First-principles data

InGa4Al2As7 [R3m] by MACE-MPA-0 (machine-learned potential) => single-crystal elastic constant C44 25.17 GPa, Poisson's ratio (Hill) 0.303, H$_V$ (empirical estimate) 4.455 GPa, isotropic aggregate V$_P$ 4.700 km/s, polycrystalline shear wave velocity 2.498 km/s, Debye temperature (elastic) 286.6 K
rhombohedral HgMg$_2$S$_2$Se [R3m, rhombohedral] by PET-OMAD-S+D3(BJ) (machine-learned potential) => single-crystal elastic constant C44 14.23 GPa, Poisson's ratio (Hill) 0.383, isotropic aggregate V$_P$ 4.072 km/s, polycrystalline shear wave velocity 1.773 km/s, Debye temperature (elastic) 207.3 K